Crystal, Case, Method, WBI of the W–O bond to the leaving group, IAO charge on the central W atom [e], IAO partial charge of the leaving oxygen atom [e], Wiberg bond order of the W–F bond being formed
first transition state in the aqueous cleavage of the W-O bond of WO2(OH)-OWO2OH (a cluster model of WO3) by two HF, "3 further explicit waters, etchant at 1 mol/L, its parts already together, a path on which the metal first binds the new group; at this point: W-F forms and H transfer", ωB97M-V/SMD//B3LYP-D4, 0.70, 2.09, -0.80, 0.04